Calculated properties

RbHfAsSe (space group P2_1/m)
functional: r2SCAN meta-GGA
shear modulus μ: 30 GPa
Young's modulus (Y): 75 GPa

Ac3GeS2 (space group C2/c)
functional: r2SCAN meta-GGA
shear modulus μ: 38 GPa
Young's modulus (Y): 95 GPa

K3SrCaY3Mn4O16 (space group P2_1/m)
functional: r2SCAN meta-GGA
shear modulus μ: 64 GPa
Young's modulus (Y): 163 GPa

KNaBiS2 (space group P-1)
functional: r²SCAN+rVV10
shear modulus μ: 11 GPa
Young's modulus (Y): 27 GPa

Ti6Ga2Ge4C3 (space group C2/c)
functional: r2SCAN meta-GGA
shear modulus μ: 90 GPa
Young's modulus (Y): 222 GPa

RbYO2 (space group R-3m)
functional: r²SCAN+rVV10
shear modulus μ: 54 GPa
Young's modulus (Y): 135 GPa

Ti3VO6 (space group R3)
functional: r2SCAN meta-GGA
shear modulus μ: 86 GPa
Young's modulus (Y): 228 GPa

ZrZnTl (space group P63/mmc)
functional: r2SCAN meta-GGA
shear modulus μ: 56.9 GPa
Young's modulus (Y): 144 GPa

ThCu2P2 (space group P-3m1)
functional: r2SCAN meta-GGA
shear modulus μ: 44 GPa
Young's modulus (Y): 117 GPa

Ag10Si4O13 (space group P-1)
functional: r2SCAN meta-GGA
shear modulus μ: 16 GPa
Young's modulus (Y): 44 GPa

Th2Co3Ga (space group P63/mmc)
functional: r2SCAN meta-GGA
shear modulus μ: 41 GPa
Young's modulus (Y): 109 GPa

Mg9PdSi10P20 (space group P1)
functional: r2SCAN meta-GGA
shear modulus μ: 37 GPa
Young's modulus (Y): 96 GPa

Ti3Ru2Pd2 (space group I4/mmm)
functional: r2SCAN meta-GGA
shear modulus μ: 81 GPa
Young's modulus (Y): 215 GPa

Ba2Y2Sc6In4O3 (space group I4/mmm)
functional: r2SCAN meta-GGA
shear modulus μ: 36 GPa
Young's modulus (Y): 88 GPa

Ca3(AsO4)2 (calcium orthoarsenate) (space group R-3m)
functional: r2SCAN meta-GGA
shear modulus μ: 20 GPa
Young's modulus (Y): 56 GPa

La5Si3O13 (space group P63/m)
functional: r2SCAN meta-GGA
shear modulus μ: 48 GPa
Young's modulus (Y): 128 GPa